Simulation summary

Within r2SCAN+rVV10, a neutral vacancy on the oxygen sublattice (V_O) (site 3 of 3) in thallium metaphosphate (#14) (40-atom cell, from the pure elements) is found to have a ΔEf of 3.94 eV.
Within GGA-PBEsol, neutral interstitial nitrogen (N_i) in Ag4Cu3 (#166) (28-atom cell, Cu-rich) is found to have a ΔEf of 1.00 eV.
Within r2SCAN meta-GGA, a neutral vacancy on the vanadium sublattice (v_V) (site 1 of 4) in HfV8Mo3 (#156) (36-atom cell, from the pure elements) is found to have a ΔEf of 2.84 eV.
Within r2SCAN meta-GGA, a neutral Pd vacancy in MgLaPd2 (R-3m) (64-atom cell, from the pure elements) is found to have a ΔEf of 1.48 eV.
A neutral phosphorus-on-antimony antisite defect (P_Sb) (next to 3 Al and 1 In) in In2Al5P4Sb3 (#8) (70-atom cell, from the pure elements) was studied in PET-OMat-S (machine-learned potential), where its ΔEf equals -0.78 eV.
Within HSE06 hybrid DFT, a neutral vacancy on the aluminum sublattice (V_Al) (site 5 of 5) in Ag3Al5 (#1) (32-atom cell, Ag-rich) (remark: doubtful: it includes the strain energy of another functional's geometry) is found to have a ΔEf of 0.96 eV.
A neutral Hf vacancy (site 6 of 6) in Hf6Ta2C5N3 (Pm) (32-atom cell, from the pure elements) was studied in PET-OMAD-S (machine-learned potential), where its ΔEf equals 6.64 eV.
A neutral Mg vacancy in Sr2MgCu3As4 (P-4m2) (40-atom cell, from the pure elements) was studied in r2SCAN meta-GGA, where its ΔEf equals 1.82 eV.
Within DFT-LDA, a neutral In vacancy (site 1 of 3) in In6P5As (C2) (36-atom cell, from the pure elements) (remark: doubtful) is found to have a ΔEf of 4.07 eV.
A neutral vacancy on the carbon sublattice (V_C) in Ti5NbCN5 (#156) (48-atom cell, from the pure elements) was studied in PET-MAD-S 1.6 (machine-learned potential), where its ΔEf equals 1.14 eV.
A neutral vacancy on the yttrium sublattice (V_Y) (site 2 of 2) in Y3Cu4Si2 (#12) (27-atom cell, from the pure elements) was studied in r2SCAN+D3(BJ)-ATM+SOC (remark: doubtful: it includes the strain energy of another functional's geometry), where its ΔEf equals 4.55 eV.
Neutral interstitial neon (Ne_i) in Ag2ZnSnS2Te2 (#42) (32-atom cell, from the pure elements) was studied in HSE06 hybrid DFT (remark: doubtful: it includes the strain energy of another functional's geometry), where its ΔEf equals 1.02 eV.
Within SevenNet-l3i5 (machine-learned potential), a neutral Cu-on-Ni antisite in NiCuAl3 (P3m1) (30-atom cell, from the pure elements) is found to have a ΔEf of 1.33 eV.
A neutral indium-on-gallium antisite defect (In_Ga) (site 3 of 3) in InGaSeTe (#156) (36-atom cell, from the pure elements) was studied in DFT-LDA (remark: doubtful: it includes the strain energy of another functional's geometry), where its ΔEf equals -0.20 eV.
A neutral Rh vacancy in ZrRhAs (P31m) (27-atom cell, from the pure elements) was studied in GGA-PBEsol, where its ΔEf equals 1.50 eV.
Within GGA-PBEsol, a neutral vacancy on the antimony sublattice (V_Sb) (site 1 of 6) in In5Ga2AsSb6 (#8) (42-atom cell, from the pure elements) (remark: doubtful) is found to have a ΔEf of 1.81 eV.
A neutral Ag-on-W antisite in W3Ag (Pm-3m) (32-atom cell, W-rich) was studied in r2SCAN meta-GGA, where its ΔEf equals -1.42 eV.
Within vdW-DF-C09, a neutral vacancy on the titanium sublattice (V_Ti) (site 2 of 2) in TiNbC (#160) (24-atom cell, from the pure elements) (remark: doubtful: it includes the strain energy of another functional's geometry) is found to have a ΔEf of 4.93 eV.
Within GGA-PBEsol, neutral interstitial hydrogen (H_i) in Zr4C3Si (#194) (64-atom cell, from the pure elements) is found to have a ΔEf of 0.02 eV.
Within HSE06 hybrid DFT, a neutral vacancy on the chromium sublattice (V_Cr) (14-fold site) in Nb4WCr3N4 (#38) (24-atom cell, from the pure elements) (remark: doubtful: it includes the strain energy of another functional's geometry) is found to have a ΔEf of 2.67 eV.
Within r2SCAN meta-GGA, a neutral vacancy on the tellurium sublattice (V_Te) (site 1 of 3) in a sheet of PtPdTe3Se (24-atom cell, from the pure elements) (remark: doubtful: it includes the strain energy of another functional's geometry) is found to have a ΔEf of 1.25 eV.
Within PET-OMat-S (machine-learned potential), a neutral vacancy on the cesium sublattice (V_Cs) (17-fold site) in CsSiTe3 (#9) (40-atom cell, from the pure elements) is found to have a ΔEf of 2.44 eV.
Within rev-vdW-DF2, a neutral vacancy on the nitrogen sublattice (V_N) (next to 3 Mo, 2 Ta and 1 W) in TaWMo2N4 (#5) (24-atom cell, from the pure elements) (remark: doubtful: it includes the strain energy of another functional's geometry) is found to have a ΔEf of 1.64 eV.
A neutral In vacancy (next to 2 In and 10 Sn) in In3Sn5 (Pmmm) (32-atom cell, In-rich) was studied in r2SCAN meta-GGA (remark: doubtful), where its ΔEf equals 0.01 eV.
A neutral Nb vacancy (site 1 of 4) in Ta2Nb4C3 (Cm) (27-atom cell, from the pure elements) was studied in HSE06 hybrid DFT (remark: doubtful: it includes the strain energy of another functional's geometry), where its ΔEf equals 5.52 eV.
Within r2SCAN+SOC, a neutral gold-on-zinc antisite defect (Au_Zn) in Zr2AuZn (#123) (32-atom cell, from the pure elements) (remark: doubtful: it includes the strain energy of another functional's geometry) is found to have a ΔEf of -0.47 eV.
A neutral Bi vacancy (8-fold site) in Ba4Bi2O (P21/m) (28-atom cell, from the pure elements) was studied in MACE-MPA-0 (machine-learned potential), where its ΔEf equals 2.56 eV.
A neutral vacancy on the indium sublattice (V_In) (site 2 of 2) in Y3Sc3In2N8 (#6) (32-atom cell, from the pure elements) was studied in r2SCAN meta-GGA, where its ΔEf equals 5.60 eV.
Within rVV10, a neutral vacancy on the selenium sublattice (V_Se) (site 8 of 8) in Pt5Se8Te2 (#156) (45-atom cell, from the pure elements) (remark: doubtful) is found to have a ΔEf of 1.66 eV.
Within DFT-LDA, a neutral P vacancy in Cu3PS4 (P-43m) (32-atom cell, from the pure elements) (remark: doubtful: it includes the strain energy of another functional's geometry) is found to have a ΔEf of 3.03 eV.
A neutral vacancy on the ytterbium sublattice (V_Yb) in YbPd (#221) (32-atom cell, Pd-rich) was studied in GGA-PBEsol, where its ΔEf equals 1.37 eV.
A neutral vacancy on the nickel sublattice (V_Ni) in Ca2NiSn2 (#12) (30-atom cell, from the pure elements) was studied in HSE06 hybrid DFT (remark: doubtful: it includes the strain energy of another functional's geometry), where its ΔEf equals 1.08 eV.